| Crystal | Space group | System | Method | Remark | Substitution energy [eV] |
|---|---|---|---|---|---|
| Ga2InP2As | P3m1 | S-for-P substitution (SP) (next to 4 Ga), 1/8 substitution | DFT (PBEsol) | - | 0.21 |
| ordered CdSe0.5Te0.5 | P3m1 | Bi-for-Te substitution (BiTe), 1/9 substitution | DFT (PBE) | - | 1.83 |
| WVS3Se | P3m1 | Bi substituting for V, 1 in 4 | DFT-LDA | doubtful: it includes the strain energy of another functional's geometry | 5.26 |
| Al2Nb3TiC2 | P3m1 | B-for-C substitution (BC) (next to 3 Nb and 3 Ti), 1/8 substitution | PET-OMat-S (machine-learned potential) | - | 0.93 |
| GeSi4C | P3m1 | As-for-Ge substitution (AsGe), -2% biaxial strain in the (0001) plane (indexed on the ordered cell), 1 in 4 | PET-OMat-S (machine-learned potential) | - | -0.10 |
| NbTa2Si6 | C222 | Zr-for-Nb substitution (ZrNb), 1/4 substitution | PET-OMat-S (machine-learned potential) | - | 0.20 |
| ordered In0.25Ga0.75Se0.75S0.25 | P3m1 | Sn-for-In substitution (SnIn), +2% biaxial strain in the (0001) plane (indexed on the ordered cell), 1 in 4 | r2SCAN+rVV10 | doubtful: it includes the strain energy of another functional's geometry | 1.52 |
| trigonal selenium | P3221 | substitutional Sb (SbSe), 1/27 substitution | PBE+D3 | doubtful: it includes the strain energy of another functional's geometry | -0.11 |
| Ni3IrGeSi3 | Pm | Al-for-Si substitution (AlSi) (next to 2 Ge, 1 Ir and 5 Ni), 1/12 substitution | PET-MAD-S 1.6 (machine-learned potential) | - | -0.17 |
| C54 TiSi2 | Fddd | Mn substituting for Ti, 1 in 12 | DFT (PBEsol) | doubtful: it includes the strain energy of another functional's geometry | 1.02 |
| RuBiO3 | R3c | Sn-for-Bi substitution (SnBi), 1/6 substitution | revTPSS | doubtful: it includes the strain energy of another functional's geometry | -0.45 |
| ordered In0.5Al0.5P0.5Sb0.5 | R3m | Se-for-P substitution (SeP), 1/7 substitution | DFT (PBEsol) | - | 0.10 |
| InPt5P | P4/mmm | Cd-for-In substitution (CdIn), 1/4 substitution | DFT (PBEsol) | - | 0.58 |
| zirconium trialuminide | C2/m | Ti-for-Zr substitution (TiZr), 1/8 substitution | DFT (PBEsol) | - | 0.49 |
| zinc blende indium phosphide | - | Ga-for-In substitution (GaIn), 1/16 substitution | revPBE+D3(BJ) | doubtful: it includes the strain energy of another functional's geometry | -0.39 |
| ordered Zr0.5Ti0.5PCl | - | Ga-for-Ti substitution (GaTi) in a sheet, 1/6 substitution | DFT (r2SCAN) | - | 2.23 |
| BaSrTi2O6 | Cm | Fe substituting for Ti (site 1 of 2), 1 in 6 | LAK | doubtful: it includes the strain energy of another functional's geometry | 6.73 |
| zinc-blende GaSb | F-43m | Hg substituting for Ga, 1 in 16 | PET-OMat-S (machine-learned potential) | - | 0.70 |
| W3NbS2Se6 | P3m1 | P-for-Se substitution (PSe) (site 1 of 6), 1/18 substitution | PET-MAD-S 1.6 (machine-learned potential) | doubtful: it includes the strain energy of another functional's geometry | 0.92 |
| Sb2Se2Te | R-3m | P-for-Te substitution (PTe), 1/7 substitution | PBE+D3(BJ) | - | 0.95 |
| A15 IrTi3 | - | Pt-for-Ir substitution (PtIr), 1/8 substitution | optB88-vdW | doubtful: it includes the strain energy of another functional's geometry | -0.36 |
| WMo3S7Te | P3m1 | V substituting for Mo (site 3 of 3), 1 in 9 | PET-OMat-S+D3(BJ) (machine-learned potential) | - | -0.07 |
| ScZnInO4 | R3m | B substituting for Zn, 1 in 4 | DFT (r2SCAN) | - | 0.23 |
| Al3Ga3P4Sb2 | Pmm2 | Te-for-Sb substitution (TeSb) (next to 4 Ga), 1/4 substitution | PET-MAD-S 1.6 (machine-learned potential) | - | -0.17 |